First-principles data

Within VASP (PBEsol), SnS doped to 10^19.7 cm⁻³ with sodium and grown at 280 °C with the anion chemical potential a fraction 1 of the way from the anion-poor to the anion-rich limit (remark: an upper limit) is found to have a base-10 logarithm of the compensating charge per cubic centimeter of 12.
olivine LiMgPO₄ was studied in r2SCAN+U, scaled to measurement, where its Mn²⁺ emission energy (r2SCAN+U) equals 1.91 eV.
Within VASP (PBE), cation-first InP/GaInAs₂ at +0.25% strain with Si–Si pairs (remark: positive if it keeps its carrier in the second material) is found to have a valence-band offset ΔEv of 0.872 eV.
BaY2PtO5 [P4/mbm] was studied in r2SCAN meta-GGA, where its net magnetization equals 0.00 μB/atom.
Within r2SCAN meta-GGA, Pr₅Fe₂B₆ [R-3m, rhombohedral] is found to have a crystal density of 6.68 g/cm3, an energy relative to competing phases of 27 meV/atom and a DOS(EF) of 0.43 per eV per atom.
Within GGA-PBE, SrLaGa [Cmcm, orthorhombic] is found to have a calculated Eg of 0.00 eV.
Within G0W0 from r2SCAN, Pb₂Ti₇SnO₂₀ [Cmm2, orthorhombic] is found to have a calculated electronic energy gap Eg in the G0W0 approximation of 2.42 eV.
Within GGA-PBE, Sr₃Ir₄Sn₄ [I-43m, cubic] is found to have a net magnetization of 0.00 μB/atom.